Computed values

WOCl2 [P42/mcm] | r2SCAN+U+rVV10 | ρ: 5.52 g cm⁻³ | energy above the convex hull of competing phases: 79 meV per atom; vs lab value: WOCl2 (monoclinic): density 5.92 g/cm³
vanadium aluminum germanide V$_{6}$AlGe [Pm$\bar{3}$] | DFT-r2SCAN | ρ: 6.24 g cm⁻³ | cohesive energy per atom: 4.72 eV per atom | density of states at the Fermi level: 1.09 per eV per atom
AgBa2IO6 [Fm-3m] | DFT-PBE | ρ: 6.44 g cm⁻³ | energy above the convex hull of competing phases: 16 meV per atom | cohesive energy per atom: 4.07 eV per atom
Cs3CeF6 [Fm-3m] | DFT-r2SCAN | ρ: 4.12 g cm⁻³ | cohesive energy per atom: 4.58 eV per atom
CsAuIBr2 [I4/mmm] | r2SCAN+rVV10 | ρ: 5.69 g cm⁻³ | energy above the convex hull of competing phases: 17 meV per atom | cohesive energy per atom: 2.74 eV per atom
Cs3AsF6 [C2/m] | DFT-r2SCAN | ρ: 4.31 g cm⁻³ | cohesive energy per atom: 3.65 eV per atom
magnesium iron chromium oxide MgFeCrO$_{4}$ [Imma] | r2SCAN+U | ρ: 4.51 g cm⁻³
AsLiMn$_{2}$S [P4mm] | DFT-r2SCAN | ρ: 3.72 g cm⁻³ | cohesive energy per atom: 3.61 eV per atom